{"formula": "Sc5P4O", "sg": "I4", "xc": "SOGGA", "remark": "doubtful: it includes the strain energy of another functional's geometry", "formation energy [eV per atom]": -1.75}
{"formula": "H3SeBr", "sg": "R3m", "xc": "r2SCAN+D3(BJ)", "remark": "doubtful: it relaxed to a cell whose proportions differ from the given one's by over 8%", "bulk modulus [GPa]": 18}
{"formula": "TaPt2", "sg": "I4/mmm", "case": "(110) slab, film 4.8 angstroms in thickness", "xc": "r2SCAN meta-GGA", "mean distance to the nearest neighbour [Å]": 2.599, "distance between the film's outermost nuclei [Å]": 2.284, "shortest distance between two atoms [Å]": 2.599}
{"formula": "Ca2CoNiO2", "sg": "I-42m", "xc": "HSE06 hybrid DFT", "remark": "doubtful: it includes the strain energy of another functional's geometry", "energy of mixing from CaNiO and CaCoO in the P42/mmc structure [meV/atom]": -10.10}